{"formula": "(111) face of bare iridium", "case": "ordered monolayer of the thiol C6H6S (R-SH → RS* + ½ H2, R = phenyl), 3.93 molecules/nm², 2 per cell", "xc": "r²SCAN+rVV10 on rev-vdW-DF2 geometries", "remark": "not checked against measurements; a thicker slab probably binds a little more strongly", "per-molecule reaction energy ΔEr (from the uncoated surface and gaseous reactant, ΔEr < 0 favorable) [eV]": -2.12}
{"formula": "gas-phase dissociative ionization e⁻ + Fe(CO)4(NMe3) → Fe(CO)4⁺ + NMe3 + 2 e⁻", "xc": "B2GP-PLYP-D3(BJ)//ωB97X-D3(BJ)", "remark": "not checked against measurements; the double hybrid and the other functionals disagree; a ground state's spin is unsure", "reaction threshold energy from thermochemistry at 0 K [eV]": 10.06}
{"formula": "the aqueous cleavage of the Sn-O bond of SnF3-OSn(OH)3 (a cluster model of SnO2) by HCl", "case": "3 further explicit waters, etchant at 1 mol/L, its parts already together, a path on which the metal first binds the new group", "xc": "ωB97M-V/SMD//B3LYP-D4", "remark": "this method missed its lab check; includes the metal's uptake of water; the metal may hold too few waters; forms with a further bridge, which can be much lower, were left out", "complexation free energy at 25 °C (reactant complex minus separated reactants) [kJ/mol]": -143.8, "Gibbs free energy of the first transition state (Sn-Cl bond formation) relative to the separated reactants at 25 °C [kJ/mol]": -110.3, "ΔG of the intermediate vs. separated reactants (bond intact, new ligand other than H2O on the metal, 25 °C) [kJ/mol]": -205.8, "Gibbs free energy change ΔG on going from the separated reactants to the second TS (Sn–O scission) at 25 °C [kJ/mol]": -138.7, "ΔGPC relative to isolated reactants (T = 25 °C) [kJ/mol]": -166.1}
{"formula": "hydroxylated wurtzite ZnO(0001), with 5.6 bridging OH per nm²", "case": "ordered monolayer of the aminosilane C10H17NSi (O-H* + R-SiMe2(NMe2) → O-SiMe2R* + HNMe2, R = phenyl), 2.77 molecules/nm², 2 per cell", "xc": "optB88-vdW on rev-vdW-DF2 geometries", "remark": "this kind of calculation missed its lab check; the polar slab has an unscreened field; such changes were mostly too negative; includes a rearrangement of the surface", "work function shift ΔΦ on coating (vacuum-level step, excluding band bending) [eV]": 1.18}
{"formula": "amorphous In-Ga-Zn oxide (In:Ga:Zn = 3:2:1)", "case": "O atom (bonded to 2 In and 2 Ga; 3.71 Å from the defect) at an O vacancy (charge +2; the missing O was bonded to 2 In, 1 Ga and 1 Zn; nearest metals In at 2.4 Å, In at 2.5 Å, Ga at 2.6 Å, Zn at 2.9 Å and Zn at 3.0 Å)", "xc": "HSE06 on r²SCAN geometries", "remark": "such values missed their lab check; a learned potential made the glass; the sign means little, as η is near 1", "¹⁷O quadrupole coupling constant (C_Q) [MHz]": 2.10}
{"formula": "SnCl2I2 + HI → SnClI3 + HCl (gas-phase protonolysis)", "xc": "transition-state theory with Eckart tunneling on ωB97M-V//ωB97X-D3(BJ)", "remark": "this method missed its lab check on rates", "log10 of the reaction efficiency k/k_coll at 100 °C in the high-pressure limit": -15.7, "log10 of the reaction efficiency k/k_coll at 200 °C in the high-pressure limit": -13.3, "log10 of the reaction efficiency k/k_coll at 300 °C in the high-pressure limit": -11.7, "log10 of the reaction efficiency k/k_coll at 400 °C in the high-pressure limit": -10.6}
{"formula": "amorphous Ga-Zn-O with Ga:Zn = 1:1", "case": "Ga atom (bonded to 4 O at 1.81 to 1.87 Å), defect-free quenched configuration #3", "xc": "HSE06 on r²SCAN geometries", "remark": "such values missed their lab check; a learned potential made the glass", "C_Q (e²qQ/h) of ⁷¹Ga [MHz]": 14.8}
{"formula": "Pt_6/θ-TaN(0001):NH (1 ML, on the next N sites)", "xc": "DFT-PBEsol", "remark": "an idealized termination; the same calculation in r2SCAN+rVV10 missed its lab check; reactions weren't searched for, so a lower one may exist", "energy of the configuration with broken surface bonds relative to the lowest-energy intact one [eV]": -1.89}
{"formula": "(110) face of bare tantalum", "case": "ordered monolayer of the carboxylic acid C7H6O2 (R-COOH → RCOO* + ½ H2, R = phenyl), 4.35 molecules/nm², 2 per cell", "xc": "r²SCAN+rVV10 on rev-vdW-DF2 geometries", "remark": "this kind of calculation missed its lab check; such changes were mostly too negative; a carboxylate has bent over, and binds through its carbon too", "overlayer-induced change in work function ΔW [eV]": -1.29}
{"formula": "rearranged form of amorphous Al2O3 with F", "case": "one impact of a neutral 15 eV Ar atom, incident along the normal, aimed at a point 0.1 Å from the highest Al atom, on a line that passes 0.84 Å from F 1.3 Å above the top and 0.10 Å from Al at the top, slab at 0 K, depths below the host's highest atom, negative above it", "xc": "r²SCAN molecular dynamics", "remark": "one trajectory, not a mean; a learned potential made the glass", "Ek(slab) after 1.3 fs [eV]": 0.00, "Ek(slab) after 8.9 fs [eV]": 0.00, "Ek(slab) after 16.7 fs [eV]": 0.09, "Ek(slab) after 23.5 fs [eV]": 1.72, "Ek(slab) after 25.5 fs [eV]": 2.97, "Ek(slab) after 37.2 fs [eV]": 8.15}
{"formula": "a-InGaZnO (In:Ga:Zn = 5:1:6)", "case": "Zn atom (neighbours O at 1.97, 2.00 and 2.08 Å; H at 1.66 Å; nearest metal Zn at 3.00 Å; 1.66 Å from the defect) at an O vacancy holding one H (charge -1; as H on metal; the missing O was bonded to 1 In, 1 Ga and 2 Zn; nearest metals Ga at 1.5 Å, Zn at 1.9 Å, In at 2.0 Å, Zn at 2.7 Å and Zn at 2.8 Å)", "xc": "HSE06 ΔSCF on r²SCAN geometries", "remark": "not checked against measurements; a learned potential made the glass; it may ionize in a larger cell; metals trap two of the electrons, and in HSE06 such forms are almost never as stable as charge +1; without the cell's charged background, about 0.2 eV higher per unit of positive charge", "Zn 2p core-level binding energy shift relative to the Zn average in the defect-free film [eV]": 0.06}
{"formula": "reaction Hf(cyclo[CCHCHCHCH])(NH)Cl* → Hf(NH)Cl* + cyclo[CCHCHCHCH]* on Hf/N-terminated HfN(100)", "xc": "RPBE//rev-vdW-DF2", "remark": "this method puts whole depositions too far uphill", "reaction energy for separately adsorbed reactants and products [eV]": 1.31}
{"formula": "Ga2O3 in the amorphous state", "case": "O atom (bonded to 3 Ga; 3.59 Å from the defect) (the lower in coupling of 2 such) at interstitial H (charge -1; as a hydroxyl; nearest metals Ga at 2.4 Å, Ga at 2.5 Å, Ga at 2.7 Å, Ga at 2.9 Å and Ga at 3.2 Å)", "xc": "DFT-r2SCAN", "remark": "such values missed their lab check; a learned potential made the glass; metals trap two of the electrons; includes a lasting rearrangement of the glass", "¹⁷O quadrupole coupling constant (C_Q) [MHz]": -5.11, "EFG asymmetry parameter η": 0.87}
{"formula": "individual zirconium atom adsorbed on TiN(111) with a full oxygen adlayer continuing the nitrogen sublattice", "xc": "RPBE", "remark": "the same calculation in r2SCAN+rVV10 missed its lab check on metal adatoms; an idealized termination", "E_ads (vs. isolated atom, negative = bound) [eV]": -5.816}
{"formula": "AlAs", "case": "point defect Va_Al, overall spin moment 1 μB when the defect charge is -2, 0 μB when it is -3", "xc": "HISS", "remark": "such values missed their lab check", "lattice relaxation energy in charge state -2, starting from the relaxed structure of charge state -3 [eV]": 0.35, "Huang–Rhys factor in charge state -2, starting from the geometry of charge state -3": 20, "effective vibrational energy ħΩ of the charge -2 state along the -2/-3 configuration coordinate [meV]": 16, "lattice relaxation energy in charge state -3, starting from the relaxed structure of charge state -2 [eV]": 0.40, "Huang–Rhys factor in charge state -3, starting from the geometry of charge state -2": 24, "effective vibrational energy ħΩ of the charge -3 state along the -2/-3 configuration coordinate [meV]": 16}
{"formula": "TS3 for Ge–O cleavage by H3PO4 in the GeO2 cluster model Ge(OH)3-OGe(OH)3 in aqueous solution", "case": "1 further explicit water, etchant at 1 mol/L, associative path; at this point: 2 H transfers", "xc": "ωB97M-V/SMD//B3LYP-D4", "WBI(Ge–O_leaving)": 0.58, "IAO partial charge of the central Ge [e]": 1.75, "IAO partial charge of the leaving oxygen atom [e]": -0.82}
{"formula": "Al8SbAs7", "sg": "F-43m, no. 216", "case": "point defect Bi_As, ordered alloy, Wyckoff position 4b coordinated by 4 Al atoms at 2.48 Å on average, using elemental reservoirs", "xc": "r²SCAN with HSE06 band edges", "remark": "not checked against measurements", "E_form (EF at midgap) [eV]": 1.53, "favoured charge state with the Fermi energy at the middle of the band gap [e]": 0.00}
{"formula": "adsorbate-free bixbyite In2O3(111)", "case": "etch step CF3I(g) → CF3 (on 1 O) + I (on 3 In) (CF3I breaking its C-I bond), 1.78 nm² supercell", "xc": "RPBE//r²SCAN+rVV10", "remark": "not checked against measurements", "initial-state adsorption energy Ead (negative for binding) [eV]": 0.06, "energy of reaction (infinitely separated reactants to product) [eV]": -2.14}
{"formula": "SiO2 on the Si3N4 substrate", "case": "N atom (bonded to 3 Si at 1.75 to 1.90 Å; 3.2 Å from the defect's centre; 3.1 Å into the amorphous Si3N4 from the interface) at an O vacancy (charge 0; 0.3 Å into the amorphous Si3N4 from the interface) in a stack", "xc": "PBEsol ΔSCF on HSE06 geometries", "remark": "atoms' shifts narrowly missed their lab check; one small model of the interface", "ΔBE (N 1s, same atom, with defect minus without) [eV]": -0.01, "initial-state part of the defect-induced N 1s BE shift (same atom, with vs. without the defect) [eV]": 0.02, "core-hole screening contribution to the N 1s shift with respect to the same atom in the absence of the defect [eV]": -0.03}
{"formula": "anatase-type TiO2 with Ti-site co-doping by 2 La and 1 W per 16 formula units", "case": "stress-free P1 structure, lowest-energy arrangement identified, parent anatase axes, a ≤ b", "xc": "DFT (LDA)", "remark": "the same calculation in r2SCAN+rVV10 missed its lab check; the cell is polar, so this may be a frozen ferroelectric's response", "ω_soft (E ∥ a) [cm⁻¹]": 254, "frequency of the soft mode polarized along b [cm⁻¹]": 246, "soft TO mode frequency for E ∥ c [cm⁻¹]": 260, "fraction of the a-axis ionic permittivity due to the soft mode": 0.13, "soft-mode share of the b-axis lattice permittivity": 0.35, "c-axis soft-mode contribution normalized to the c-axis ionic dielectric constant": 0.10}
{"formula": "a-InGaZnO (In:Ga:Zn = 2:1:1)", "case": "Ga atom (neighbours O at 1.80, 1.85, 1.89 and 1.93 Å; nearest metal In at 2.92 Å; 1.67 Å from the defect) at an O vacancy (charge +2; the missing O was bonded to 1 In and 2 Ga; nearest metals Ga at 1.7 Å, Ga at 2.2 Å, In at 2.3 Å, Zn at 3.1 Å and In at 3.3 Å)", "xc": "LAK ΔSCF on r²SCAN geometries", "remark": "not checked against measurements; a learned potential made the glass; includes a lasting rearrangement of the glass; without the cell's charged background, about 0.2 eV higher per unit of positive charge", "Ga 2p core-level binding energy shift relative to the Ga average in the defect-free film [eV]": 0.28}
{"formula": "the aqueous cleavage of the Ga-N bond of GaCl2(H2O)-NHGa(OH)2(H2O) (a cluster model of GaN) by F⁻", "case": "3 further explicit waters, etchant at 1 mol/L, a path on which the metal first binds the new group", "xc": "r²SCAN-D4/SMD//B3LYP-D4", "remark": "this method missed its lab check; the change with temperature is unreliable; the metal has fewer neighbors than in many solids, so may react far more easily than its film; the metal may hold too few waters; ωB97M-V's barriers on metals are below measured ones; forms with a further bridge, which can be much lower, were left out", "base-10 logarithm of the per-bond Eyring rate in s⁻¹ at 80 °C and an etchant concentration of 1 mol L⁻¹": 5.2}
{"formula": "m-HfO2", "case": "Ca_Hf–Nb_Hf complex, charge 0, spin 1/2, about C1 symmetry, nucleus: O with 3 Hf at 2.04 to 2.19 Å, 2.79 Å from the atom with the most spin", "xc": "r²SCAN on HSE06 geometries", "remark": "this charge is never the stable one; the sign means little, as η is near 1", "¹⁷O nuclear quadrupole coupling e²Qq/h [MHz]": 1.30}
{"formula": "(Ba, Mo)-codoped t-ZrO2 (P42/nmc) with dopants on 6.25% and 6.25% of cation sites, respectively", "case": "0 GPa, Zr28Ba2Mo2O64 quasirandom supercell, single configuration", "xc": "DFT-PBEsol", "remark": "the same calculation in r2SCAN+rVV10 missed its lab check; the monoclinic phase is strongly distorted", "energy difference from the monoclinic phase, E − E_monoclinic [meV per formula unit]": -7.9}
{"formula": "amorphous In-Zn-O with In:Zn = 1:3", "case": "O atom (bonded to 1 In and 3 Zn; 3.46 Å from the defect) at an O vacancy (charge +2; the missing O was bonded to 4 Zn; nearest metals Zn at 1.8 Å, Zn at 1.9 Å, Zn at 2.0 Å, Zn at 2.1 Å and Zn at 3.0 Å)", "xc": "LAK on r²SCAN geometries", "remark": "such values missed their lab check; a learned potential made the glass", "¹⁷O quadrupole coupling constant (C_Q) [MHz]": 0.92}
{"formula": "bare WC(0001), ending in W", "case": "ordered monolayer of the phosphonic acid C6H7O3P (R-PO(OH)2 → RPO3H* + ½ H2, R = phenyl), 4.55 molecules per nm², 2 per cell", "xc": "optB88-vdW on rev-vdW-DF2 geometries", "remark": "this kind of calculation missed its lab check; such changes were mostly too negative; noisy by about 0.05 eV", "overlayer-induced change in work function ΔW [eV]": -2.90}
{"formula": "adsorbed CH3O on Ru(0001) bearing 1.3 preadsorbed 2,4-dimethylpentadienyl (dmpd) groups per nm²", "case": "1.59 nm² cell, dmpd: 2,4-dimethylpentadienyl", "xc": "rev-vdW-DF2", "d_min(O–Ru), adsorbate O to surface Ru [angstrom]": 2.15, "intra-adsorbate C–H bond length [angstrom]": 1.10, "intra-adsorbate C–O bond length [angstrom]": 1.43}
{"formula": "aluminum vacancy (V_Al) in the vicinity of the Al2O3/Al0.25Ga0.75N(0001) interface", "case": "4.1 Å into Al0.25Ga0.75N from interface 2, N-polarity (000-1) face of Al0.25Ga0.75N touching Al2O3, 4 bonds to N", "xc": "DFT-HSE06", "remark": "one site in one model; this method missed its lab check", "(0/-1) charge transition level above the VBM of Al0.25Ga0.75N [eV]": 1.49, "energy from the 0/-1 defect transition level up to the Al0.25Ga0.75N CBM [eV]": 2.22, "(0/-1) charge transition level above the a-Al2O3 VBM [eV]": 2.53, "thermodynamic transition level (0/-1), energy below the conduction band minimum of amorphous Al2O3 [eV]": 2.90, "(-1/-2) charge transition level above the VBM of Al0.25Ga0.75N [eV]": 1.99, "energy from the -1/-2 defect transition level up to the Al0.25Ga0.75N CBM [eV]": 1.72}
{"formula": "polar orthorhombic (Pca21) ZrO2 with Mg on 3.12% of the cation sites and Ta on 6.25% of the cation sites", "case": "0 GPa, one Zr29Ta2MgO64 quasirandom supercell, spatially uniform +P to −P switching, cross-plane oxygen motion through Pbcm", "xc": "DFT (LDA)", "remark": "not checked against measurements", "polarization switching barrier [meV per formula unit]": 129.5, "relative energy of the reversed state (initial state = 0, dopants not redistributed) [meV per formula unit]": -0.7, "spontaneous polarization Ps (half the switched charge along c) [μC/cm2]": 66.9}
{"formula": "otherwise clean GaAs(001) surface in its c(4×4)α reconstruction", "case": "reaction AsH2C(CH3)3(g) + CH3* → AsHC(CH3)3* + CH4(g) (exchange with a surface group; the molecule's H atom bonds to the surface group's C atom, and the rest of the molecule stays on the surface) at a surface Ga atom, with H on a neighbouring As, dimer in the middle of its block, 1.28 nm² surface cell", "xc": "transition-state theory on HSE06-D3(BJ)//r²SCAN+rVV10", "remark": "not checked against measurements", "lg(k/s⁻¹), adsorbed state → TS, at 400 °C": 0.9, "lg(k/s⁻¹), adsorbed state → TS, at 550 °C": 3.0, "lg(k/s⁻¹), adsorbed state → TS, at 700 °C": 4.5}
{"formula": "one germanium atom incorporated on the titanium sublattice of Ti5Si3 at 3.8 Å below the Si/Ti-terminated (0001) face", "xc": "rev-vdW-DF2", "z(Ge) − z(top atoms of clean surface) [angstrom]": -3.81, "deviation of the germanium atom from the regular lattice position [angstrom]": 0.04, "distance between Ge and the closest Ti atom [angstrom]": 2.51, "distance between Ge and the closest Si atom [angstrom]": 2.65, "Bader net atomic charge Q(Ge) [e]": -0.41, "largest shift in a host atom's position [angstrom]": 0.09}
{"formula": "AlN", "case": "Hf_Al–Mg_Al complex, ground-state configuration in each charge state", "xc": "DFT-HSE06", "remark": "not checked against measurements", "relaxation volume for q = +1, EF at the VBM [Å3]": 13.1, "relaxation volume at charge +1, Fermi level at the bottom of the conduction band [Å3]": 20.1, "dΔE_f/dε for (001) in-plane biaxial strain (positive in tension), q = +1, εF = 0 at the VBM [meV/%]": -274, "strain derivative of the defect formation energy for uniaxial stress along [100] (tensile strain positive), charge state +1, EF at the VBM, minimum over defect orientations [meV/%]": -98, "formation energy change per unit tensile strain under [100] uniaxial stress, highest value over orientations, q = +1, EF at the valence band maximum [meV/%]": -97}